First-principles data

r²SCAN run on CoNiGe2Si2 (space group No. 160), palladium at the cobalt position, 1 in 4 finished: near-Fermi-level density of states (DOS, window half-width ≈ 0.4 eV) = 0.252 states/eV per atom
GGA-PBE run on Ta5NbN6 (space group No. 8), neutral native nitrogen interstitial, 24-atom cell finished: near-Fermi-level density of states (DOS, window half-width ≈ 0.4 eV) = 0.101 states/eV per atom
LDA run on Li2RuSb2 (space group No. 63), tin at the antimony position, 25% Sn finished: near-Fermi-level density of states (DOS, window half-width ≈ 0.4 eV) = 0.564 states/eV per atom
r²SCAN run on NiCuAl3 (space group No. 164), lithium at the copper position, 1 in 6 finished: near-Fermi-level density of states (DOS, window half-width ≈ 0.4 eV) = 0.191 states/eV per atom
r²SCAN run on LaRhGe3 (space group No. 42), neutral germanium vacancy (5-fold site), under +1.2% of biaxial strain in the (110) plane (on the ordered crystal's own axes), 25-atom cell finished: near-Fermi-level density of states (DOS, window half-width ≈ 0.4 eV) = 0.325 states/eV per atom
vdW-DF-C09 run on Ti2VN3 (space group I4/mmm), Fe substituting for V, 1 in 5 finished: near-Fermi-level density of states (DOS, window half-width ≈ 0.4 eV) = 0.507 states/eV per atom, spin polarization near the Fermi level = -0.96 %, total magnetic moment per cell = 5.215 μ_B, largest atomic spin magnetic moment = 2.913 μ_B
GGA-PBE run on BeTiNi2 (space group No. 123), tungsten at the titanium position, 25% W finished: near-Fermi-level density of states (DOS, window half-width ≈ 0.4 eV) = 0.612 states/eV per atom
r²SCAN+rVV10 run on IrAl2 (space group No. 123), tin at the aluminum position, 1 in 16 finished: near-Fermi-level density of states (DOS, window half-width ≈ 0.4 eV) = 0.294 states/eV per atom
revTPSS run on C54 titanium disilicide, niobium at the titanium position, 8.33% Nb finished: near-Fermi-level density of states (DOS, window half-width ≈ 0.4 eV) = 0.337 states/eV per atom
GGA-PBEsol run on GaAlNAs (space group No. 156), neutral aluminum vacancy (next to 1 N), 32-atom cell finished: near-Fermi-level density of states (DOS, window half-width ≈ 0.4 eV) = 0.130 states/eV per atom
PBEsol+D3(BJ) run on CuGaS2 (space group P4/mmm), neutral S-on-Cu antisite, 32-atom cell finished: near-Fermi-level density of states (DOS, window half-width ≈ 0.4 eV) = 0.325 states/eV per atom
GGA-PBE run on CaMn2Te3 (space group No. 164), neutral calcium vacancy, 24-atom cell (remark: not the ground state) finished: near-Fermi-level density of states (DOS, window half-width ≈ 0.4 eV) = 0.346 states/eV per atom, spin polarization near the Fermi level = 55.92 %, total magnetic moment per cell = 37.79 μ_B, largest atomic spin magnetic moment = 4.718 μ_B